Computed values

compound & system & theory & remark & activation volume for migration (positive when the barrier increases with pressure) [Å³] & strain derivative of the migration barrier for biaxial strain in the (110) plane (tensile positive), minimum over orientations [meV/%] & highest slope of migration energy vs. tensile biaxial strain in the (110) plane among hop orientations [meV/%] & strain coefficient of the migration energy under uniaxial tension along [100] [meV/%] \\
\hline
body-centered cubic Ta & migration of the Co$_{Ta}$–Vac$_{Ta}$ pair, path: the lowest for long-range travel & RPBE & the same calculation in PBEsol missed its lab check & 3.2 & -52 & -22 & -9 \\